Calculated properties

SrPdO2 (P4/mmm), +2% biaxial strain in the (100) plane
functional: AM05
density of states N(E) averaged over approximately E_F ± 0.2 eV: 0.544 states/eV per atom
average v_F: 2.581 10⁵ m/s

Ni₂AsBr (P6̄m2), at 15 GPa
functional: WC
atomic volume: 14.0 A^3/atom